| Formula | Case | Theory | Result |
|---|---|---|---|
| [Cu(C2H4NO2)(H2O)] dissolved in water | distorted T-shaped, singlet, ligand bound by 1 O on N and 1 carbonyl O, protonated at amide N; ligand, in any protonation state: acetohydroxamate | ωB97M-V/SMD//B3LYP-D4 with no outer waters | intrinsic atomic orbital charge on Cu 0.72 e; intrinsic atomic orbital charge on the acetohydroxamate ligand -0.82 e; intrinsic atomic orbital charge on the water ligand 0.10 e; intrinsic atomic orbital charge on the most positive H 0.442 e |
| [CuF(H2O)5]2+ (solvent: water) | octahedrally coordinated, triplet spin state | ωB97M-V/SMD//B3LYP-D4 with no outer waters | intrinsic atomic orbital charge on Cu 1.81 e; intrinsic atomic orbital charge on the F ligand -0.66 e; mean intrinsic atomic orbital charge per water ligand 0.17 e; intrinsic atomic orbital charge on the most positive H 0.455 e; spin population on Cu 1.13 |